Calculated properties

At the r2SCAN+rVV10 level, InSe3 (space group P1) shows a calculated band gap of 0.9 eV.
According to r²SCAN, wurtzite-derived Zn2PN3 (remark: signs depend on the cell's orientation) has an electronic EO coefficient r42^el of 0.63 pm/V, an electronic EO coefficient r23^el of 0.64 pm/V, an electronic EO coefficient r51^el of 0.46 pm/V, an electronic EO coefficient r13^el of 0.47 pm/V and an electronic EO coefficient r33^el of -0.43 pm/V.
According to r2SCAN+U, Sc2CrVO6 (space group R3) (600 K) has a cutoff frequency for 50% of the phonon heat transport of 105 cm-1 and a cutoff frequency for 90% of the phonon heat transport of 266 cm-1.
At the r²SCAN level, CaB2S4 (space group Cccm) (300 K) shows a v_median of heat carriers along the axis of smallest κ of 2.4 km/s and a median lifetime of the phonons responsible for heat conduction along the hardest heat-flow direction of 8.5 ps.